Simulation summary

[SevenNet-0 (machine-learned potential)] MgCu5 (space group P6/mmm): volume = 14.0 Å³ per atom